crystal, space group, system, functional, remark, result
GaPt₆Ta, Amm2, -, OFR2, -, N(E) within ~0.4 eV of EF 0.316 states/eV per atom
ordered Hf₀.₅Zr₀.₅Ta₃Ge₂, Amm2, -, optB88-vdW, -, N(E) within ~0.4 eV of EF 0.409 states/eV per atom
VTiO₄, Pmc2₁, -, DFT (PBEsol), -, N(E) within ~0.4 eV of EF 0.240 states/eV per atom; spin polarisation near the Fermi level 68.63 %; maximum spin magnetic moment on a single atom 0.954 μ_B
GaTlCr₄, P4/nmm, -, r2SCAN+rVV10, "doubtful: the cells may be in different spin or electronic states, so their differences needn't come from the stated change", N(E) within ~0.4 eV of EF 0.538 states/eV per atom
HfZr2Ni4Ge2Si2, Immm, -, r2SCAN meta-GGA, -, N(E) within ~0.4 eV of EF 0.374 states/eV per atom; GH 108.4 GPa; polycrystalline Young's modulus (Hill) 269.5 GPa; polycrystalline Poisson's ratio ν (Hill average) 0.242; longitudinal sound velocity vl (polycrystalline) 6.186 km/s; polycrystalline transverse sound velocity 3.607 km/s
Ta2VSnSe8, P3m1, -, DFT-LDA, -, N(E) within ~0.4 eV of EF 0.548 states/eV per atom; spin polarisation near the Fermi level 22.17 %; maximum spin magnetic moment on a single atom 1.089 μ_B
Pb₂Ni₂Np, I4/mmm, -, HSE06 hybrid DFT, -, N(E) within ~0.4 eV of EF 0.679 states/eV per atom; spin polarisation near the Fermi level 22.50 %
Mg3IrO6, R-3, -, v2-sregTM, "doubtful: a missing or small moment may come from starting with too little spin, or none", N(E) within ~0.4 eV of EF 0.623 states/eV per atom
Sn₈PtNi₇, P-3m1, uniaxial strain ε = -1.5% along [1-100], SOGGA, -, N(E) within ~0.4 eV of EF 0.467 states/eV per atom
MnZnSnAgSe₄, C2, 120° magnetic spiral, DFT-LDA, -, N(E) within ~0.4 eV of EF 0.320 states/eV per atom; maximum spin magnetic moment on a single atom 3.695 μ_B; energy relative to the ferromagnetically initialized state 74.68 meV per Mn atom
ordered Ba₀.₅Sr₀.₅Co₂P₄, P4/mmm, -, DFT (PBEsol), -, N(E) within ~0.4 eV of EF 0.570 states/eV per atom
WMo11, Immm, -, DFT (PBEsol), -, N(E) within ~0.4 eV of EF 0.638 states/eV per atom
Cd₇Pt₃, Im-3m, -, DFT (PBEsol), -, N(E) within ~0.4 eV of EF 0.385 states/eV per atom
IrCaSr₂S₆, P2₁/c, -, SCAN+rVV10, -, N(E) within ~0.4 eV of EF 0.620 states/eV per atom
TaSe₂, P-6m2, +3% isotropic strain within the (0001) plane, TASK, -, N(E) within ~0.4 eV of EF 0.640 states/eV per atom
CdGeAs₂, Ama2, -, WC, -, N(E) within ~0.4 eV of EF 0.207 states/eV per atom